Computed values

Crystal, Symmetry, Case, Method, Remark, Result
elementary step (CH3)3CNH2* → (CH3)3CNH* + H* on F-covered Mo(110) with 10.7 preadsorbed F atoms per nm², -, periodic surface cell of 1.12 square nanometres, harmonic transition-state theory on RPBE//rev-vdW-DF2, "the layer has a lower arrangement that the search missed; the layer rearranges into a higher form than its reference, and a lower one may exist; any barrier to entering the layer is left out; may be too fast, as any rise to the separated fragments isn't counted", "log10 of the reaction probability per collision from the gas (300 °C, if the layer doesn't block it) -11.1"
clean Ir(111) surface, -, "band of the antisymmetric N-C stretch of CH3 bonded to N (mixed with the rock of CH3 bonded to N; the higher in wavenumber of 2 such; one mode per cell) at the reacting site after the step SiMe3* → SiMe2* + Me* (earlier: SiMe3(NMe2) dissociates at its bond to NMe2), slab model with a cell area of 1.0 nm²", PBEsol, such values missed their lab check in r2SCAN+rVV10; the product may have lower forms, harmonic wavenumber 1126 cm-1
monoclinic hafnium(IV) oxide, P21/c, "Mg–N defect pair (Mg_Hf–N_O), charge 0, spin 1/2, on the O site with 3 Hf at a mean 2.08 Å, about C1 symmetry, nucleus: Hf with 7 O at 2.05 to 2.25 Å, 3.02 Å from the atom with the most spin", HSE06, -, net spin on the atom (in its Voronoi cell) 0.007 electrons; net s spin on the atom (in its PAW sphere) 0.001 electrons; net p spin on the atom (in its PAW sphere) 0.001 electrons; net d spin on the atom (in its PAW sphere) 0.006 electrons
theta-aluminum(III) oxide, -, "vacancy–vacancy defect pair (V_O–V_O), charge +1, spin 1/2, on the O site with 3 Al at a mean 1.83 Å and the O site with 3 Al at a mean 1.79 Å, about C1 symmetry, nucleus: Al with 2 O at 1.78 to 1.81 Å, with the most spin", HSE06, "this charge is never the stable one; the sign means little, as η is near 1", quadrupole coupling eQVzz/h of ²⁷Al 16.3 MHz; field-gradient asymmetry η 0.97
amorphous In-Ga-Zn oxide (In:Ga:Zn = 1:2:1), -, "In atom (neighbours O at 2.13, 2.14, 2.14, 2.15, 2.21 and 2.45 Å; nearest metal Zn at 3.02 Å; 3.59 Å from the defect) at an O vacancy (charge +1; the missing O was bonded to 3 Ga; nearest metals Ga at 1.8 Å, Ga at 1.9 Å, Ga at 2.2 Å, Zn at 2.8 Å and Ga at 3.5 Å)", HSE06 on r2SCAN geometries, a learned potential made the glass; this form is never the stable one in HSE06, net s spin on the atom (in its PAW sphere) 0.002 electrons; net p spin on the atom (in its PAW sphere) 0.002 electrons; net d spin on the atom (in its PAW sphere) 0.001 electrons
3C-carborundum, F-43m, "substitutional Be impurity at the Si site (Be_Si), spin magnetic moments of 2 and 1 μB in charge states 0 and -1, respectively", DD-r2SCAN + one-dimensional multiphonon theory with HSE06 coupling, "the spin is unsure; the carrier changes its orbital on the way; from an extrapolated curve; near or past the s-wave limit, so it only shows fast capture; such values missed their lab check badly, and real capture can be far faster", direct multiphonon capture cross-section at 300 K (hole capture at charge -1) 2.2e-13 cm²
polar orthorhombic Hf0.25Zr0.75O2 (space group 29) with cation-site Mg at 3.12% and compensating O vacancies on 1.56% of the O sublattice, -, "fully relaxed, one Zr24Hf7MgO63 SQS, lowest unconstrained polarization switching pathway found for 32 f.u.", LDA, not checked against measurements; its saddle is one of uniform reversal, switching barrier 27.4 meV per formula unit
non-crystalline Ga2O3, -, "Ga atom (bonded to 5 O; 3.13 Å from the defect) at an O vacancy (charge 0; the missing O was bonded to 4 Ga; nearest metals Ga at 2.0 Å, Ga at 2.1 Å, Ga at 2.3 Å, Ga at 2.3 Å and Ga at 3.1 Å)", r2SCAN, not checked against measurements; a learned potential made the glass; with the core hole its sign may differ, initial-state Ga 1s binding-energy shift (relative to its element's mean in the defect-free film) -0.17 eV; initial-state Ga 1s binding-energy shift (relative to the same atom without the defect) -0.32 eV
alpha-cristobalite SiO2 (101) surface carrying 4.9 × 10¹⁴ single silanols/cm², -, "loss peak (mostly the O-H stretch of weakly hydrogen-bonded OH bonded to Si) in the infrared difference spectrum (after less before, reacting groups only, field normal to the surface, 20 cm-1 line width) of the step O-HfCl3* + H2 → O-HfHCl2* + HCl (earlier: HfCl4 binds at O-H and loses Cl as HCl), slab model with a cell area of 1.6 nm²", r2SCAN+rVV10, not checked against measurements; the product may have lower forms, "infrared intensity lost (per cell, as that of one line of the same height) 70 km/mol"
single Si vacancy in the near-interface region of Si3N4 on (001)-oriented Si, -, "5.4 Å into the Si from interface 1, at a site bonded to 4 Si", r2SCAN, one site in one model; one charge is only metastable; the same calculation in HSE06 missed its lab check, transition level above valence band of Si (+2/+1) -0.30 eV; transition level above valence band of Si (+1/0) -0.21 eV; transition level above valence band of Si (-1/-2) 0.90 eV
ordered GeSe0.25S0.75, P-1, "substitutional N impurity at the S site (N_S), ordered-alloy cell, site 2i, Ge coordination number 3, mean interatomic distance to these Ge atoms 2.44 Å", HSE06, may be too deep; a lower state may be missing; not checked against measurements, emission width at 300 K (electron capture at charge 0) 0.36 eV
a-In-Ga-O (cation ratio In:Ga = 1:2), -, "O atom (bonded to 2 In and 2 Ga; to 1 In and 2 Ga without the defect; 3.93 Å from the defect) at an O vacancy (charge +2; the missing O was bonded to 3 In and 1 Ga; nearest metals In at 2.3 Å, In at 2.3 Å, Ga at 2.5 Å, In at 2.9 Å and Ga at 3.6 Å)", r2SCAN, such values missed their lab check; a learned potential made the glass; includes a lasting rearrangement of the glass, quadrupole coupling C_Q of ¹⁷O 2.80 MHz; field-gradient asymmetry η 0.45